Calculations on Ru3CuAl4 in P4/mmm with r2SCAN meta-GGA yield a volume of 13.2 Å³/atom.
With DFT-LDA, we obtain for MoWTa$_2$P$_4$ in Pmm2 a calculated band gap of 0.00 eV.
With GGA-PBEsol, we obtain for chalcopyrite AlGaN$_2$ (under biaxial strain of +0.8% in the (100) plane) a calculated smallest direct gap of 2.761 eV.
Calculations on Ir$_2$MoTi$_3$ in Cmmm (under biaxial strain of -1% in the (001) plane) with r2SCAN+SOC yield a volume of 14.8 Å³/atom.